DFT results

PBEsol+DMFT predicts that a N_{C} center in Mn3GeC [I4/mcm, tetragonal] (sublattice concentration 1/8) has a largest lasting magnetic moment of any d shell in the paramagnetic regime of 1.262 μ_B and a max. instantaneous d moment of 2.361 μ_B.
PBEsol+DMFT gives a neutral Fe_{Mn} center in ScMnFe4 [F-43m, cubic] (supercell of 24 atoms) a largest lasting magnetic moment of any d shell in the paramagnetic regime of 3.716 μ_B and a max. instantaneous d moment of 3.839 μ_B.
PBEsol+DMFT predicts that TiIrP [Pnma, orthorhombic] has a largest lasting magnetic moment of any d shell in the paramagnetic regime of 0.075 μ_B and a max. instantaneous d moment of 1.605 μ_B.
PBEsol+DMFT predicts that RuSnPb7 [P-6, hexagonal] has a largest lasting magnetic moment of any d shell in the paramagnetic regime of 0.297 μ_B, a max. instantaneous d moment of 1.527 μ_B and a quasiparticle mass renormalisation of 1.141.